cubic ordered Hg0.125Cd0.875Te (space group F-43m)
functional: AMSET without the carriers' screening of phonons (r2SCAN's bands fitted to HSE06's, with spin-orbit coupling)
fraction of electron scattering due to polar phonons in the pure crystal at 600 K: 96 %
n-type power factor anisotropy at 600 K (AMSET, best-axis peak over worst-axis value at the same doping): 1.0
maximum n-type power factor along the best axis at 600 K (AMSET): 4.0 μW/(cm K²)
electrical conductivity at an electron concentration of 10¹⁹ cm⁻³ and 600 K (AMSET): 286 S/cm
μ_n from AMSET at 600 K and 10¹⁹ electrons/cm³: 179 cm2/V·s

cubic La3Cu3Bi4 (space group I-43d)
functional: AMSET without the carriers' screening of phonons (r2SCAN's bands fitted to HSE06's, with spin-orbit coupling)
fraction of electron scattering due to polar phonons in the pure crystal at 600 K: 98 %
n-type power factor anisotropy at 600 K (AMSET, best-axis peak over worst-axis value at the same doping): 1.0
maximum n-type power factor along the best axis at 600 K (AMSET): 42.0 μW/(cm K²)
electrical conductivity at an electron concentration of 10¹⁹ cm⁻³ and 600 K (AMSET): 374 S/cm
μ_n from AMSET at 600 K and 10¹⁹ electrons/cm³: 199 cm2/V·s